We ran GW (G0W0@HSE06) on monoclinic BaSn2SrTe4 (P2/m) and found that its computed lowest direct band-gap energy E_dir is 1.897 eV.

We ran HISS on monoclinic CGe3Si6 (Cm) (uniaxial strain ε = +3% along [001]) and found that its computed lowest direct band-gap energy E_dir is 1.261 eV, its elastic strain energy is 11.59 meV per atom and its axial stress under uniaxial loading (tensile positive) is 6.648 GPa.

When LiZrRhSn (F-43m) is calculated with GGA-PBEsol, the computed lowest direct band-gap energy E_dir is 1.851 eV.

We ran HISS+SOC on AgCuSc2Se4 (I-42m) (-0.75% uniaxial strain along [001]) and found that its computed lowest direct band-gap energy E_dir is 2.668 eV.

When alpha-AgGaO2 (R-3m) (at 10 GPa) is calculated with r²SCAN, the computed lowest direct band-gap energy E_dir is 2.545 eV. When AgGaO2 (β, Pna21) at ambient pressure is measured, the band gap is 2.1 eV.

We ran HISS on rhombohedral Ir4P4STe3 (R3) ((0001) biaxial strain, ε = +3%) and found that its computed lowest direct band-gap energy E_dir is 2.541 eV, its elastic strain energy is 30.82 meV per atom and its mean in-plane stress σ_∥ (positive = tensile) is 8.992 GPa.

When LiBaSeH (P4/nmm) is calculated with GGA-PBEsol, the computed lowest direct band-gap energy E_dir is 1.938 eV.

We ran WC on tetragonal Al2GaInSb4 (P-4m2) and found that its computed lowest direct band-gap energy E_dir is 0.365 eV.